DFT results

Au-197 Moessbauer spectrometry of AuAg$_5$F$_6$ [#12] was studied in DFT-r2SCAN, where its quadrupole splitting ΔE$_Q$ of Au equals -1.50 mm/s, its EFG V$_{zz}$ (Au) equals -14.0 ×10²¹ V/m² and its quadrupole asymmetry parameter for gold equals 0.23.
The 193Ir Mössbauer spectrum of RhIrTaO6 [P42nm] was studied in DFT-r2SCAN, where its quadrupole splitting ΔE$_Q$ of Ir equals 2.89 mm/s, its EFG V$_{zz}$ (Ir) equals 16.3 ×10²¹ V/m² and its quadrupole asymmetry parameter for iridium equals 0.99.